[LAK on r2SCAN geometries] InGaZnO4 quenched into the amorphous state at 270 K ps⁻¹, O atom (bonded to 3 Ga; 2.22 Å from the defect) at an O vacancy holding one H (charge -1; as H on metal; the missing O was bonded to 2 In and 2 Ga; nearest metals Ga at 1.8 Å, Ga at 2.3 Å, In at 2.5 Å, Zn at 3.4 Å and In at 3.5 Å) (remark: such values missed their lab check; a learned potential made the glass; the structure isn't a minimum in HSE06; it may ionize in a larger cell; metals trap two of the electrons, and in HSE06 such forms are almost never as stable as charge +1; includes a lasting rearrangement of the glass): quadrupole coupling C_Q of ¹⁷O = 4.83 MHz